First-principles data

1. 4H-carborundum (P6<sub>3</sub>mc), Li substitutional on Si, 2a site, CN = 4 (C), d<sub>avg</sub> = 1.88 Å: r2SCAN with HSE06 band edges (remark: a further charge may be stable) highest stable charge state 0.00 e, lowest stable defect charge state -3 e
2. GeSi3 (P-4m2), Sc on Ge's site, an ordered alloy: r2SCAN with HSE06 band edges (remark: this method missed its lab check) highest stable charge state 1 e, lowest stable defect charge state -1 e
3. orthorhombic germanium(II) selenide, Mg substitutional on Ge: r2SCAN+rVV10 with HSE06 band edges (remark: a charge may not be stable; the carriers may be the host's own; a further charge may be stable) highest stable charge state 0.00 e
4. YAG (yttrium aluminium garnet), Sn substitutional on Al, 16a site, CN = 6 (O), d<sub>avg</sub> = 1.92 Å: HSE06 (remark: this method missed its lab check) highest stable charge state 1 e, lowest stable defect charge state -1 e